Computed values

Zn20Si20AsN39 (P1) was studied in a fit to the RPA's screening (on r2SCAN's bands), where its range-separation parameter μ equals 1.42 Å⁻¹.